DFT results

Mn-Sn compound MnSn$_{2}$ (P4/mmm) | PET-OMat-S (machine-learned potential) (remark: not the ground state) | C$_{44}$ 8.53 GPa | Poisson's ratio ν$_{H}$ in the Hill approximation 0.285 | longitudinal wave velocity of the polycrystalline aggregate 2.669 km s⁻¹ | isotropic aggregate V$_{S}$ 1.463 km s⁻¹ | Debye temperature Θ$_{D}$ from the average sound velocity 170.0 K
RuTiTaO$_{6}$ (ruthenium titanium tantalum oxide) (P4$_{2}$nm) | SOGGA | magnetic moment 0.11 Bohr magnetons per atom
PdNiSi (palladium nickel silicide) (P4/nmm) | vdW-DF2 (remark: without LO-TO splitting) | highest phonon wavenumber at q = 0 (without LO–TO splitting) 376 cm^-1
Hf4Si5Ge3 (Cm) | GGA-PBEsol | calculated VBM–CBM gap 0.00 eV
C$_{6}$H$_{12}$O$_{6}$Re$_{2}$S$_{2}$ (P$\bar{1}$), at 2 GPa | r²SCAN | calculated minimum direct band gap 2.263 eV
LiCd2GaS4 (I-4), +4.5% biaxial strain in the (001) plane | r²SCAN | reciprocal of the direction-averaged inverse hole effective mass 0.531 m_e | total energy per atom referenced to zero strain 15.31 meV per atom | average in-plane stress (σ$_{xx}$ + σ$_{yy}$)/2 (tensile > 0) 2.318 GPa
LaAg3Sb2 (P-3m1), +3.38% shear strain between [1-100] and [11-20] | HSE (remark: doubtful: the gap is so narrow that the bands may be crossed or inverted) | calculated minimum direct band gap 0.737 eV
BaLaNO (R3m), -2.4% biaxial strain in the (0001) plane | WC | calculated minimum direct band gap 0.711 eV